Simulation summary

When the dissociation of adsorbed HCOOH into adsorbed HCOO and H on (CH<sub>3</sub>)<sub>3</sub>CN-precovered Mo(321) (3.0 (CH<sub>3</sub>)<sub>3</sub>CN per nm²) (1.67 nm² cell) is calculated with harmonic transition-state theory on rev-vdW-DF2 (remark: this method missed its lab check on clean surfaces' barriers; the layer rearranges into a higher form than its reference, and a lower one may exist; the layer has a lower arrangement that the search missed; counts from the reactant's rearranged layer; the search may have missed a lower arrangement of the layer), the 300 °C reverse rate constant per site at unit coverages, log10(k/s⁻¹) is -5.0.

We ran harmonic transition-state theory on optB88-vdW//rev-vdW-DF2 on the decomposition of surface-bound CH<sub>3</sub>CH<sub>2</sub>I to surface-bound CH<sub>2</sub>CH<sub>2</sub>I and H on Ru(0001) with 4.9 coadsorbed I atoms per nm² (1.02 nm² cell) (remark: the same calculation in rev-vdW-DF2 missed its lab check on clean surfaces' barriers; an adsorbed state may be short-lived) and found that its 300 °C reverse rate constant per site at unit coverages, log10(k/s⁻¹) is 7.9.